Simulation summary

Task: estimate the optB88-vdW//r2SCAN+rVV10 result for the reaction O-H* + AlEt3 → O-AlEt2* + C2H6 (AlEt3 = triethylaluminium) on amorphous SiO2 surface with an OH density of 4.1 nm⁻² (supercell area of 1.45 nm²) (remark: r2SCAN+rVV10 missed its lab check on barriers; one patch of a glass that a learned potential made; the slab has a lower form).
Answer: ΔE‡ (from the adsorbed state) 0.12 eV and ETS − E(separated reactants) -1.11 eV

Task: estimate the optB88-vdW//r2SCAN+rVV10 result for the reaction CF3C2H4SH → C3H4F3S* + H* (by S-H scission) on bare Mo(110) surface (supercell area of 1.12 nm²) (remark: r2SCAN+rVV10 missed its lab check on barriers).
Answer: ΔE‡ (from the adsorbed state) 0.22 eV and ETS − E(separated reactants) -1.47 eV

Q: What does r2SCAN+rVV10 give for the reaction BH* → B* + H* (decomposition of an adsorbed fragment; the group's H moves to a surface Ge atom that is two bonds from its site) bridging the two atoms of one dimer (Ge and Ge) on otherwise adsorbate-free Si(001)-(2×1) capped by one monolayer of Ge (surface supercell of 2.36 nm²) (remark: this method missed its lab check on barriers)?
A: The activation energy is 1.73 eV.

Task: estimate the HSE06-D3(BJ)//r2SCAN+rVV10 result for the reaction N-H* + Hf(NMe2)4 → N-Hf(NMe2)3* + HNMe2 (Hf(NMe2)4 = tetrakis(dimethylamido)hafnium) on β-Si3N4(0001) surface terminated with 6.0 OH nm⁻² and 6.0 NH nm⁻² (supercell area of 1.50 nm²) (remark: r2SCAN+rVV10 missed its lab check on barriers; from a constrained structure, not a true saddle; the slab has a lower form).
Answer: ΔE‡ (from the adsorbed state) 0.70 eV and ETS − E(separated reactants) -0.33 eV

Q: What does rev-vdW-DF2//r2SCAN+rVV10 give for the etch step (*Ge)2(*SiCl)SiCl → the surface without it + SiCl2(g) (SiCl2 leaving, with its neighbour's Cl; Ge in place of two of the site's Si neighbours) on (2×1) Si(100) with Cl on every dimer atom, one each (cell area 1.18 nm²) (remark: r2SCAN+rVV10 missed its lab check on barriers; for the first to leave a perfect terrace; the saddle may be that of another motion)?
A: The activation energy is 3.99 eV, the reverse barrier height referenced to an intermediate is 1.09 eV and the Ea,overall (largest rise from any state to a later one, incl. desorption) is 4.40 eV.

Task: estimate the RPBE//r2SCAN+rVV10 result for the reaction Cl* + H* → HCl(g) (recombinative desorption) with one atom from each of two neighbouring top atoms that aren't dimerised (GeH-Cl and GeH-H) on otherwise H-covered Ge(001)-2×1 (2.56 nm² cell) (remark: r2SCAN+rVV10 missed its lab check on barriers; a lower path may exist).
Answer: activation energy 1.68 eV and reverse barrier from the adsorbed products 1.49 eV